Computed values

At the HSE06 with spin–orbit coupling level, holes in Tl2TeBr6 [P4/mnc] shows a thermoelectric power at 300 K and a carrier density of 1e+18 cm⁻³ of 726 μV K⁻¹, a thermoelectric power at 300 K and a carrier density of 1e+19 cm⁻³ of 528 μV K⁻¹, a thermoelectric power at 300 K and a carrier density of 1e+20 cm⁻³ of 330 μV K⁻¹ and a thermoelectric power at 300 K and a carrier density of 1e+21 cm⁻³ of 133 μV K⁻¹.
According to r2SCAN with spin–orbit coupling, CdZnTeSe [I212121] (remark: The undoped crystal's own electrons and holes change the coefficient by 10 μV/K or more up to 10¹⁸ per cm³ at 900 K, and the second set's often at heavier doping and lower temperature too. Those values hang on the gap, and on giving electrons and holes the same relaxation time. r2SCAN usually makes a gap too narrow. HSE06 gives these bands a gap of 1.41 eV) has a conductivity-to-relaxation-time ratio (undoped, a direction, 600 K) of 0.00017 ×10¹⁸ per Ω m s, a conductivity-to-relaxation-time ratio (undoped, a direction, 900 K) of 0.0086 ×10¹⁸ per Ω m s, an undoped conductivity σ along lattice vector b divided by scattering time τ at 600 K of 0.00018 ×10¹⁸ per Ω m s, an undoped conductivity σ along lattice vector b divided by scattering time τ at 900 K of 0.0087 ×10¹⁸ per Ω m s, an undoped electrical conductivity over relaxation time along the c axis at 600 K of 0.00018 ×10¹⁸ per Ω m s and an undoped electrical conductivity over relaxation time along the c axis at 900 K of 0.0088 ×10¹⁸ per Ω m s.
According to DFT (r2SCAN), MgTiSiO5 [Cc] has a highest polar LO phonon frequency of 1048 cm-1.
At the DFT (r2SCAN) level, KScH2As2O8 [C2/c] shows an O a-axis RMS displacement at 298 K of 0.136 Å, a b-axis RMS displacement of O at 298 K of 0.139 Å and an rms displacement of O along c at 298 K of 0.114 Å.
According to DFT (r2SCAN), Y2CuP2O [C2/m] has a F_vib including zero-point energy at 50 K of 43 meV atom⁻¹, a F_vib including zero-point energy at 100 K of 40 meV atom⁻¹, a F_vib including zero-point energy at 200 K of 26 meV atom⁻¹, a F_vib including zero-point energy at 298 K of 3 meV atom⁻¹, a F_vib including zero-point energy at 600 K of -110 meV atom⁻¹ and a F_vib including zero-point energy at 1000 K of -319 meV atom⁻¹.
At the r2SCAN+U level, Sr2V3O9 [Cc] shows a ΔEf of -2.8 eV atom⁻¹.
According to r2SCAN with spin–orbit coupling, electrons in Ca3SiO [Pm-3m] (remark: The undoped crystal's own electrons and holes change the coefficient by 10 μV/K or more up to 10¹⁸ per cm³ at 300 K, up to 10¹⁹ at 600 K and up to 10¹⁹ at 900 K, and the second set's often at heavier doping and lower temperature too. Those values, of which some even have their sign reversed, hang on the gap, and on giving electrons and holes the same relaxation time. r2SCAN usually makes a gap too narrow. HSE06 gives these bands a gap of 0.46 eV) has a thermoelectric power at 600 K and a carrier density of 1e+18 cm⁻³ of -33 μV K⁻¹, a thermoelectric power at 600 K and a carrier density of 1e+19 cm⁻³ of -197 μV K⁻¹ and a thermoelectric power at 600 K and a carrier density of 1e+20 cm⁻³ of -101 μV K⁻¹.
According to r2SCAN with spin–orbit coupling, Ag3PS4 [Pmn21] has an intrinsic Seebeck coefficient at 900 K of -634 μV K⁻¹.
According to DFT (r2SCAN), Ni7PdSi8 [P-1] has an average on-site IFC (Ni) of 166 N/m, an average on-site IFC (Pd) of 202 N/m and an average on-site IFC (Si) of 167 N/m.
According to HSE06 with spin–orbit coupling, p-type conduction in MgBeSi2P4 [I-4] has a peak τ-scaled power factor σS²/τ at 300 K of 23 ×10¹⁰ W/(m K² s), a peak τ-scaled power factor σS²/τ at 600 K of 66 ×10¹⁰ W/(m K² s) and a peak τ-scaled power factor σS²/τ at 900 K of 100 ×10¹⁰ W/(m K² s).
According to r2SCAN with spin–orbit coupling, conduction-band electrons in Cd2OS [I-42d] (remark: The undoped crystal's own electrons and holes change the coefficient by 10 μV/K or more up to 10¹⁸ per cm³ at 900 K, and the second set's often at heavier doping and lower temperature too. Those values hang on the gap, and on giving electrons and holes the same relaxation time. r2SCAN usually makes a gap too narrow. HSE06 gives these bands a gap of 1.33 eV) has a thermoelectric power at 600 K and a carrier density of 1e+18 cm⁻³ of -313 μV K⁻¹, a thermoelectric power at 600 K and a carrier density of 1e+19 cm⁻³ of -141 μV K⁻¹ and a thermoelectric power at 600 K and a carrier density of 1e+20 cm⁻³ of -48 μV K⁻¹.
At the DFT (r2SCAN) level, ZrSnO4 [Cmmm] (calculated at 300 K) shows a phonon frequency at 50% of cumulative κ_lat (grain size 100 nm) of 129 cm-1 and a phonon frequency at 90% of cumulative κ_lat (grain size 100 nm) of 281 cm-1.